scalar-relativistic r2SCAN gives an isolated neutral Be–Ga atom pair (lowest-energy spin-unrestricted solution found) a N_α − N_β at R = 1.4 Å of 3, a N_α − N_β at R = 1.5 Å of 3, a N_α − N_β at R = 1.6 Å of 3 and a N_α − N_β at R = 1.8 Å of 3.
scalar-relativistic r2SCAN gives an isolated neutral Y–Re atom pair (lowest-energy spin-unrestricted solution found) a N_α − N_β at R = 0.35 Å of 2, a N_α − N_β at R = 0.4 Å of 2, a N_α − N_β at R = 0.45 Å of 0.00, a N_α − N_β at R = 0.5 Å of 0.00, a N_α − N_β at R = 0.6 Å of 0.00 and a N_α − N_β at R = 0.7 Å of 0.00.
scalar-relativistic r2SCAN gives an isolated pair of neutral F and Ne atoms (lowest electronic state found, spin-unrestricted) a N_α − N_β at R = 2.2 Å of 1 and a N_α − N_β at R = 2.4 Å of 1.
scalar-relativistic r2SCAN gives an isolated neutral K–Mn atom pair (lowest-energy spin-unrestricted solution found) a N_α − N_β at R = 1.1 Å of 2, a N_α − N_β at R = 1.5 Å of 2, a N_α − N_β at R = 1.6 Å of 4, a N_α − N_β at R = 1.8 Å of 4 and a N_α − N_β at R = 3.25 Å of 6.
scalar-relativistic LDA gives an isolated neutral Ga–Tc atom pair (lowest-energy spin-unrestricted solution found) (remark: unlike r2SCAN's) a N_α − N_β at R = 0.3 Å of 0.00, a N_α − N_β at R = 0.45 Å of 0.00, a N_α − N_β at R = 1.3 Å of 0.00, a N_α − N_β at R = 1.5 Å of 2 and a N_α − N_β at R = 1.6 Å of 2.
scalar-relativistic r2SCAN gives an isolated neutral O–Ba atom pair (lowest-energy spin-unrestricted solution found) a N_α − N_β at R = 1.3 Å of 0.00, a N_α − N_β at R = 1.4 Å of 0.00, a N_α − N_β at R = 1.5 Å of 0.00 and a N_α − N_β at R = 1.6 Å of 0.00.
scalar-relativistic r2SCAN gives an isolated neutral V–Lu atom pair (lowest-energy spin-unrestricted solution found) a N_α − N_β at R = 1.8 Å of 2 and a N_α − N_β at R = 2.2 Å of 6.
scalar-relativistic MP2 predicts that an isolated neutral La–Hf atom pair (lowest-energy spin-unrestricted solution found) (remark: unlike r2SCAN's) has a N_α − N_β at R = 0.7 Å of 3.